Calculated properties

- UTe4Cl6 (space group C2/m): r2SCAN+rVV10 U spin moment magnitude (with SOC) 1.56 μB, net spin magnetic moment including spin–orbit interaction 1.86 μB per formula unit